Computed values

compound & symmetry & system & functional & remark & result \\
\hline
RbMgIrCl$_6$ & P312, No. 149 & (11$\bar{2}$0) surface plane, 12.5 Å thin film & DFT-HSE06 & - & IP 7.20 eV \\
Sn6S2SeTe3 & C2/m & (010) surface, 19.3 Å film & DFT-PBEsol & - & E$_{surf}$ 0.37 J/m2 \\
Sc$_4$Ga$_2$O & I4/mmm, No. 139 & (100) surface plane, 4.2 Å thin film & r2SCAN+D3(BJ)-ATM & - & IP 2.96 eV \\
L12 TiRh$_3$ & - & lutetium substituting for titanium, x_Lu = 25% & vdW-DF-cx & - & DOS near E$_F$ (about ±0.4 eV) 0.952 states/eV per atom \\
BaScP & P4/nmm & neutral Sc-on-Ba antisite, 24-atom cell, from the pure elements & DFT-HSE06 & doubtful: it includes the strain energy of another functional's geometry & defect formation enthalpy ΔH$_f$ 1.35 eV \\
FeCo4Al5 & P4/mmm & - & DFT-PBEsol & - & volume per atom 11.3 Å^3/atom \\
HfZrSn$_2$S$_8$ & C2/m, No. 12 & arsenic substituting for sulfur (next to 1 Hf, 1 Sn and 1 Zr), 1 in every 32 substituted & DFT-r2SCAN & - & lattice constant a 12.92 Å; b 7.313 Å; unit-cell edge length c 7.424 Å; doped-site bond distance d$_{avg}$, averaged over the 3 nearest neighbours 2.751 Å; relative variation of the volume per atom 1.042 % \\
ScRu$_2$Ge$_2$ & I4/mmm, No. 139 & neutral germanium vacancy, 25-atom supercell & DFT-r2SCAN & - & average outward breathing displacement of the defect's nearest neighbours -0.546 Å; maximum atomic displacement in the host lattice 1.176 Å \\
La$_3$ScZn$_4$ & P4/mmm, No. 123 & (110) surface plane, 4.9 Å thin film & DFT-HSE06 & - & E$_{vac}$ − E$_F$ 3.00 eV \\
Fe$_2$CoNi$_4$ & R3m, No. 160 & (11$\bar{2}$0) surface plane, 4.9 Å thin film & DFT-PBEsol & - & magnetic moment 1.42 μB per atom \\
Zr$_3$Ru$_2$NiGa$_3$ & P$\bar{6}$2m, No. 189 & - & DFT-HSE06 & - & DOS near E$_F$ (about ±0.2 eV) 0.535 states/eV per atom \\
In$_7$RuSb$_8$ & P$\bar{4}$m2, No. 115 & dopants on mutually distant sites & HISS & doubtful & theoretical largest energy gap near the Fermi level 0.720 eV; theoretical energy gap between occupied and unoccupied states 0.720 eV \\
HfCuGeSi & P4/nmm, No. 129 & (101) surface plane, 10.3 Å thin film & DFT-r2SCAN & - & E$_{surf}$ 1.79 J/m2 \\
Ge$_2$SnF$_8$ & C2/m, No. 12 & two-dimensional crystal, 1 layer thick & optB88-vdW & - & IP 7.37 eV \\
ZrPd$_2$ & I4/mmm, No. 139 & - & DFT-HSE06 & - & DOS near E$_F$ (about ±0.4 eV) 0.431 states/eV per atom \\
ScPdGa4 & P21/m & neutral Pd-on-Ga antisite (6-fold site), 24-atom cell, from the pure elements & PET-MAD-S 1.6 (machine-learned potential) & - & defect formation enthalpy ΔH$_f$ -1.08 eV \\
KNaCu$_2$Te$_2$ & P$\bar{3}$m1, No. 164 & (11$\bar{2}$0) surface plane, 8.8 Å thin film & DFT-HSE06 & - & theoretical band gap 2.42 eV \\
LaPtInGa$_2$ & P4/nmm, No. 129 & (100) surface plane, 8.8 Å thin film & DFT-PBEsol & - & E$_{vac}$ − E$_F$ 4.06 eV \\
Mg$_3$YNi$_8$ & R3m, No. 160 & calcium substituting for magnesium (next to 4 Mg and 12 Ni), 1 in every 12 substituted & r2SCAN+rVV10 & - & DOS near E$_F$ (about ±0.4 eV) 0.870 states/eV per atom \\
SrY$_3$Zn$_4$ & P4/mmm, No. 123 & lanthanum substituting for strontium, 1 in every 4 substituted & DFT-HSE06 & - & ΔE$_{sub}$ -0.55 eV \\
Zr5CoSb3 & P63/mcm & Ir substituting for Co, 1 in 4 & DFT-r2SCAN & - & lattice constant a 8.649 Å; unit-cell edge length c 5.792 Å; doped-site bond distance d$_{avg}$, averaged over the 8 nearest neighbours 2.727 Å; relative variation of the volume per atom 0.856 % \\
HfZr3S6Se2 & P2/m & Ta substituting for Zr (site 3 of 3), 1 in 6 & HSE06+D3(BJ) & doubtful: it includes the strain energy of another functional's geometry & ΔE$_{sub}$ 2.29 eV \\
NbFe4Pd & F-43m & neutral Fe vacancy, 24-atom cell & HISS & - & DOS near E$_F$ (about ±0.4 eV) 0.393 states/eV per atom; spin polarisation of the electronic states near the Fermi level -1.65 %; total spin moment m$_s$ of the cell 37.39 μ_B; maximum spin magnetic moment on a single atom 3.267 μ_B \\
PdSe$_6$Br$_2$ & P$\bar{1}$, No. 2 & chlorine substituting for bromine, 1 in every 6 substituted & rVV10 & - & ΔE$_{sub}$ -0.09 eV \\